According to PBEsol, TlVF8 (Amm2, No. 38) (uniaxial strain ε = +2% along [001]) has a mean atomic volume of 13.6 A^3/atom.

At the OFR2 level, V3Fe (Pm-3n, No. 223) shows a mean atomic volume of 12.2 A^3/atom.

According to PBEsol, Cs2Sr2PAs (P4mm, No. 99) ((001) plane strained biaxially by -1.5%) has a mean atomic volume of 38.0 A^3/atom.

According to GFN1-xTB (tight binding), MoRh8 (I4/mmm, No. 139) ((001) plane strained biaxially by -2%) has a mean atomic volume of 14.5 A^3/atom.

At the r2SCAN+D3(BJ)-ATM level, CCl2F3I (Cmce, No. 64) (uniaxial strain ε = -2.4% along [001]) shows a mean atomic volume of 21.0 A^3/atom.

According to r²SCAN, Ir3CuAl4 (I4/mmm, No. 139) (ordered I4/mmm structure with 50% unlike-atom pairs) has a mean atomic volume of 13.4 A^3/atom.

At the r²SCAN level, CuAg3Hg2Si2S8 (P1, No. 1) (external pressure of 1.5 GPa) shows a mean atomic volume of 21.1 A^3/atom.

At the r2SCAN+SOC level, AgCu3Al3 (I4mm) shows a mean atomic volume of 13.7 A^3/atom.

At the SevenNet-l3i5 (machine-learned potential) level, BaSrZnP2 (Cmc21, No. 36) shows a mean atomic volume of 27.4 A^3/atom.

According to r²SCAN, Pb3P4 (P-43m, No. 215) has a mean atomic volume of 27.6 A^3/atom.

According to MACE-MPA-0 (machine-learned potential), ZrHfSiGe (Pmmm, No. 47) has a mean atomic volume of 18.7 A^3/atom.

At the BLYP level, Ba8InN4 (R-3m, No. 166) shows a mean atomic volume of 37.1 A^3/atom.